Computed values

Task: estimate the LAK on r²SCAN geometries result for an In atom (neighbours O at 2.05, 2.05, 2.10 and 2.10 Å; nearest metal Zn at 3.24 Å; 3.48 Å from the defect) at interstitial H (charge 0; as H on metal; nearest metals In at 2.3 Å, Ga at 3.1 Å, In at 3.1 Å, Zn at 3.2 Å and In at 3.2 Å) in amorphous InGaZnO4 of low density (5.24 g/cm³) (remark: a learned potential made the glass; the isotropic part lacks core polarization; this form is never the stable one in HSE06).
Answer: ¹¹⁵In Fermi contact hyperfine coupling -29.7 MHz, smallest-magnitude principal value of the ¹¹⁵In hyperfine tensor -28.8 MHz, middle eigenvalue of the In-115 hyperfine matrix (ordered by magnitude) -29.4 MHz and largest-magnitude eigenvalue of the In-115 hyperfine matrix -30.8 MHz

Task: estimate the LAK on r²SCAN geometries result for an In atom (neighbours O at 2.11, 2.15, 2.19, 2.23, 2.25 and 2.49 Å; nearest metal Ga at 3.20 Å; 4.5 Å from the defect) at an O vacancy holding one H (charge 0; as H on metal; the missing O was bonded to 1 In, 1 Ga and 1 Zn; nearest metals Ga at 1.8 Å, In at 2.1 Å, Zn at 2.5 Å, Ga at 2.9 Å and Zn at 3.1 Å) in amorphous mixed oxide of indium, gallium and zinc in the atomic proportions 1:2:1 (remark: not checked against measurements; a learned potential made the glass; it may ionize in a larger cell; the isotropic part lacks core polarization; this form is never the stable one in HSE06).
Answer: ¹¹⁵In Fermi contact hyperfine coupling 210 MHz, smallest-magnitude principal value of the ¹¹⁵In hyperfine tensor 206 MHz, middle eigenvalue of the In-115 hyperfine matrix (ordered by magnitude) 206 MHz and largest-magnitude eigenvalue of the In-115 hyperfine matrix 218 MHz